At the r2SCAN + Boltzmann transport level, fcc Cu(110) with one adsorbed Cu atom per cell (108 Å² surface cell) (remark: this method missed its lab check) shows a diffuse scattering fraction 1 - p (0 for specular scattering) of 0.189, a one surface's contribution to (ρ − ρ_0)d in a thick film, averaged over all current directions of 2.49 μΩ cm nm, a resistivity size-effect coefficient per surface, Δρ × t, thick-film limit, transport along [1-10] of 1.53 μΩ cm nm, a resistivity size-effect coefficient per surface, Δρ × t, thick-film limit, transport along [001] of 3.45 μΩ cm nm, a diffuse scattering cross-section per defect, σ_diff of 8.6 Å² and an added resistivity × thickness versus the clean surface, scaled to one defect per nm² of 1.13 μΩ cm nm. According to rev-vdW-DF2, PF3(ads) → PF2(ads) + F(ads) on Si-terminated NiSi2(111) (remark: not checked against measurements) has an energy change of the surface reaction, each species adsorbed on its own of -0.93 eV. At the rev-vdW-DF2 with HSE06 band edges level, a Cl_{i} center in trigonal Te in P3_121, no. 152 (using elemental reference phases for the atomic chemical potentials) (remark: an unsure finite-size correction; a lower state may be missing; not converged with the cell's size; not checked against measurements) shows a defect formation enthalpy with the Fermi energy at midgap of 0.36 eV and an energetically most favorable charge state, Fermi level halfway between VBM and CBM of 1 e. According to HSE06 on r2SCAN geometries, an O atom (bonded to 2 In and 2 Zn; 3.32 Å from the defect) at an O vacancy holding one H (charge -1; as H on metal; the missing O was bonded to 1 In, 1 Ga and 1 Zn; nearest metals Ga at 1.4 Å, In at 1.8 Å, Zn at 2.2 Å, In at 3.2 Å and Zn at 3.3 Å) in amorphous phase of In-Ga-Zn-O with 4:2:3 cation stoichiometry (remark: such values missed their lab check; a learned potential made the glass; it may ionize in a larger cell; metals trap two of the electrons, and in HSE06 such forms are almost never as stable as charge +1) has a C_Q (e²qQ/h) of ¹⁷O of 2.36 MHz. At the r2SCAN meta-GGA level, (O2)_i in amorphous In–Ga–Zn–O (In:Ga:Zn = 2:1:1) (adjacent to a void, where the 0 charge state is a spin-triplet O2 molecule with one O coordinated to In at 2.43 Å and the other to no cation, E_F at the conduction band edge, with respect to gaseous O2) (remark: a learned potential made the glass; not checked against measurements, and a related check on crystals missed; without dispersion; one site in one model) shows a formation energy in charge state 0 of 0.80 eV, a formation energy in charge state -1 of 0.19 eV and a formation energy in charge state -2 of 0.02 eV. According to r2SCAN+rVV10, RuCp2 adsorbed on amorphous Si2N2O with 1.7 NH2, 3.4 OH and 3.4 NH per nm² (molecular adsorption, coverage 0.85 nm⁻²) (remark: one small patch, and a learned potential made the glass; the surface is metastable, as it has a lower form) has an E_def,surf of 0.08 eV, a distortion energy of the adsorbate, E_dist,ads of 0.02 eV, an interaction term of the adsorption energy, with adsorbate and surface in their deformed geometries of -0.89 eV and a change in nonlocal dispersion energy on adsorption of -0.47 eV. At the harmonic transition-state theory on optB88-vdW//rev-vdW-DF2 level, the reaction Ti(N(CH3)2)2(NH2)Cl* → Ti(N(CH3)2)2Cl* + NH2* on N/Ti-terminated TiN(100) (remark: the same calculation in rev-vdW-DF2 missed its lab check on barriers) shows a decadic logarithm of the forward rate coefficient in s⁻¹ at 200 °C of -2.3, a decadic logarithm of the forward rate coefficient in s⁻¹ at 300 °C of 0.5, a decadic logarithm of the forward rate coefficient in s⁻¹ at 400 °C of 2.5 and a log10 of the backward rate constant in site⁻¹ s⁻¹ at 300 °C and unit coverages of 10.3. At the transition-state theory on HSE06-D3(BJ)//r2SCAN+rVV10 level, the reaction SnCl4 → SnCl3* + Cl* on clean Si(100)-p(2×2) with buckled dimers (10 Pa gas pressure, 1.18 nm² cell) (remark: r2SCAN+rVV10 missed its lab check on sticking probabilities; a lower, reacted state exists; an upper limit; no saddle was found) shows a log10 of the net rate per site in s⁻¹ at 150 °C, ignoring competing reactions of 4.2, a log10 of the net rate per site in s⁻¹ at 250 °C, ignoring competing reactions of 4.2, a log10 of the net rate per site in s⁻¹ at 350 °C, ignoring competing reactions of 4.1 and a log10 of the net rate per site in s⁻¹ at 450 °C, ignoring competing reactions of 4.1.